Computed values

formula & case & functional & remark & activation energy from the adsorbed state [eV] \\
\hline
amorphous SiO$_{2}$ with 4.1 OH/nm² & reaction phenol → OPh* + H* (by O-H scission, opening one of the surface's Si-O bonds), 1.45 nm² cell & ωB97M-V//r²SCAN+rVV10 & r2SCAN+rVV10 missed its lab check on barriers; a lower path may exist; one patch of a glass that a learned potential made; the adsorbed and transition states count from slightly different forms of the surface; the slab has a lower form & 1.70 \\